## boron at the coincidence-lattice interface of rhodium (111) with the tantalum-terminated (0001) face of WC-type TaN, Γ = 1/1.00 atoms/nm², 16:13 interface supercell, twisted by 13.9°, TaN lattice strained 1.5% and 1.5%
r2SCAN results
remark: not checked against measurements; an idealized interface, with no sites tried inside the TaN; the host has moments that may be an artifact; the conductor would break within itself first
surface segregation energy of an interstitial solute from bulk Rh onto the TaN fracture surface (< 0 when bound): -0.09 eV